First-principles data

GST124 (GeSb2Te4) (R3m), neutral Te self-interstitial (Te_i), pure-element reservoirs, 28-atom supercell | DFT-LDA | formation enthalpy: 2.48 eV
ordered Sn0.5Ge0.25Si0.25O2 (I-4), neutral Si antisite on the Sn site (Si_Sn) (4-fold site), pure-element reservoirs, 24-atom supercell | MACE-MPA-0+D3(BJ) (machine-learned potential) | formation enthalpy: -0.77 eV
GeSb2Se2Te2 (R3m), neutral Te vacancy (next to 6 Sb), 28-atom cell, from the pure elements | rev-vdW-DF2 | formation enthalpy: 1.57 eV
KCuNb2O6 (R32), neutral O vacancy (3-fold site), 40-atom cell, from the pure elements | DFT (PBEsol) (remark: doubtful: it includes the strain energy of another functional's geometry) | formation enthalpy: 4.56 eV
rock-salt strontium telluride, neutral vacant Te site (Va_Te), 32-atom simulation cell, Te-rich chemical potentials | PBEsol+D3(BJ) (remark: doubtful: it includes the strain energy of another functional's geometry) | formation enthalpy: 5.05 eV
CaSrSi (Pnma), neutral vacant Sr site (Va_Sr), pure-element reservoirs, 24-atom supercell | MACE-MPA-0+D3(BJ) (machine-learned potential) | formation enthalpy: 2.27 eV
Zr3HfO8 (Amm2), neutral O vacancy (site 6 of 6), 24-atom cell, from the pure elements | MACE-MPA-0 (machine-learned potential) | formation enthalpy: 5.70 eV
ordered MoSe1.5Te0.5 (P3m1), neutral Se antisite on the Mo site (Se_Mo) (next to 6 Se), pure-element reservoirs, 24-atom supercell | MACE-MPA-0+D3(BJ) (machine-learned potential) | formation enthalpy: 3.72 eV
VScSi2 (Pmn21), neutral vanadium antisite on the Si site (next to 4 Sc, 2 Si and 3 V), pure-element reservoirs, 32-atom supercell | DFT (PBE) | formation enthalpy: 1.97 eV
MoReSn2S8 (Pmm2), neutral S interstitial, 24-atom cell, from the pure elements | PET-OMat-S (machine-learned potential) (remark: doubtful: it includes the strain energy of another functional's geometry) | formation enthalpy: 0.81 eV
Na6S2O8FCl (Fm-3m), neutral Cl-on-S antisite, 36-atom cell, from the pure elements | PET-OMat-S (machine-learned potential) | formation enthalpy: 8.05 eV
InGa3O6 (Cm), neutral O vacancy (site 6 of 6), 30-atom cell, from the pure elements | MACE-MPA-0 (machine-learned potential) | formation enthalpy: 4.71 eV
GeSi5 (P3m1), neutral Si vacancy (site 4 of 5), 24-atom cell, Ge-rich | WC (remark: doubtful: it includes the strain energy of another functional's geometry) | formation enthalpy: 3.15 eV
Al2GaSr2Ge (Pmm2), neutral vacant Al site (Va_Al) (next to 2 Ga and 1 Ge), pure-element reservoirs, 24-atom supercell | MACE-MPA-0 (machine-learned potential) | formation enthalpy: 1.11 eV
Ga2InN3 (P63mc), neutral vacant In site (Va_In), pure-element reservoirs, 36-atom supercell | DFT (PBEsol) | formation enthalpy: 5.88 eV
AlRhTh (P31m), neutral vacant Rh site (Va_Rh) (next to 6 Al and 3 Th), pure-element reservoirs, 27-atom supercell | r2SCAN meta-GGA | formation enthalpy: 3.56 eV